formula & system & theory & remark & result \\
\hline
missing Si atom near the interface of pseudomorphic Si on Si$_{0.75}$Ge$_{0.25}$(001) & 2.1 Å from interface 1 on the Si$_{0.75}$Ge$_{0.25}$ side, site with 4 Si neighbors & hybrid DFT (HSE06) & one site in one model; a nearby site is lower; a lower state of another sort isn't counted; this method missed its lab check & energy of the 0/-1 charge transition level above the valence-band maximum of silicon 0.64 eV; trap depth below the Si conduction band, 0/-1 transition 0.34 eV; energy of the -1/-2 transition level relative to the valence-band edge of Si$_{0.75}$Ge$_{0.25}$ 0.60 eV; conduction band minimum of Si$_{0.75}$Ge$_{0.25}$ minus the (-1/-2) charge transition level 0.40 eV; energy of the -1/-2 charge transition level above the valence-band maximum of silicon 0.77 eV; trap depth below the Si conduction band, -1/-2 transition 0.21 eV \\
Si dangling bond (backed by two Si and one O) with added O near the interface of HfO2/SiO2 on Si(001) & 0.6 Å beneath the top (001) surface of Si in contact with SiO$_2$, interface 1 & DFT (r2SCAN) & one site in one model; one charge is only metastable; a lower structure may be missing; the passivant also bonds to other atoms; the same calculation in HSE06 missed its lab check & energy of the 0/-1 charge transition level above the valence-band maximum of silicon -0.20 eV \\
H interstitial near the interfaces of ZrO$_2$ on SiO$_2$ on Si(001) & 1.3 Å into the amorphous SiO2 from interface 1, the upper (001) face of Si against SiO2, bonded to 1 O at charge +1, bonded to 1 Si at charge -1 & DFT (r2SCAN) & one site in one model; its rebonding leaves an atom further out short of a bond; the same calculation in HSE06 missed its lab check & energy of the +1/0 charge transition level above the valence-band maximum of silicon 0.17 eV \\
H interstitial near the HfO$_2$–Si(001) interface & 0.1 Å into the amorphous HfO2 from interface 2, the lower (001) face of Si against HfO2, bonded to 2 Si at charge +1, bonded to 1 Si at charge -1 & TASK & one site in one model; a metastable level in HSE06; its rebonding leaves an atom further out short of a bond; the same calculation in HSE06 missed its lab check & energy of the +1/0 charge transition level above the valence-band maximum of silicon 0.21 eV; energy of the 0/-1 charge transition level above the valence-band maximum of silicon 0.04 eV \\
an N vacancy with added 2 H near the interface of Si2N2O on Si(001) & 0.2 Å into the Si from interface 1 & HISS & one site in one model; the same calculation in HSE06 missed its lab check & energy of the 0/-1 charge transition level above the valence-band maximum of silicon 1.36 eV \\
missing O atom near the interface of an Al$_2$O$_3$ film on Si(001) & interface 2 (bottom Si(001) face against a-Al$_2$O$_3$), d = 2.3 Å into the Al$_2$O$_3$, site bonded to 3 Al atoms & hybrid DFT (HSE06) & one site in one model; includes a wider rearrangement of the stack; not converged with the cell's size; a lower structure may be missing; this method missed its lab check & energy of the +2/+1 charge transition level above the valence-band maximum of silicon 0.95 eV; trap depth below the Si conduction band, +2/+1 transition 0.18 eV; (+2/+1) charge transition level above the VBM of amorphous Al$_2$O$_3$ 4.19 eV; thermodynamic transition level (+2/+1), energy below the conduction band minimum of amorphous Al$_2$O$_3$ 1.25 eV \\
missing N atom near the interface of a Si$_3$N$_4$ film on Si(111) & 5.4 Å deep in the a-Si$_3$N$_4$ layer measured from interface 1, bonded to 3 Si & DFT (r2SCAN) & one site in one model; the defect moves or rebonds away from this site; the same calculation in HSE06 missed its lab check & energy of the +1/-1 charge transition level above the valence-band maximum of silicon 0.30 eV \\
interstitial O near the interface of SiO2 on Si(111) & 0.7 Å into the Si from interface 2, bonded to 2 Si at charge 0, bonded to 2 Si at charge -2 & DFT (r2SCAN) & one site in one model; one charge is only metastable; its rebonding leaves an atom further out short of a bond; its depth differs with its charge; the same calculation in HSE06 missed its lab check & energy of the -1/-2 charge transition level above the valence-band maximum of silicon 1.09 eV \\
hydrogen–oxygen-vacancy complex in the vicinity of the Si(001)–Si$_4$O$_5$N$_2$ interface & at a depth of 4.7 Å in amorphous Si$_4$O$_5$N$_2$ from interface 1 & DFT (r2SCAN) & one site in one model; one charge is only metastable; its depth differs with its charge; the same calculation in HSE06 missed its lab check & energy of the 0/-1 charge transition level above the valence-band maximum of silicon 1.33 eV \\
near-interface Ge vacancy in pseudomorphic Ge on Si(001) & site with 4 bonded Ge neighbours, 8.0 Å into Ge from interface 1 & hybrid DFT (HSE06) & one site in one model; this method missed its lab check & energy of the -1/-2 charge transition level above the valence-band maximum of silicon 1.24 eV; trap depth below the Si conduction band, -1/-2 transition -0.11 eV \\